Simulation summary

cubic BAs, substitutional copper impurity at the boron site, charge -2
functional: GGA-PBEsol
d(Cu–As) for the 4 closest As atoms: 2.20 Å
force constant k of the Cu–As stretch (4 nearest As atoms): 10.4 eV/Å²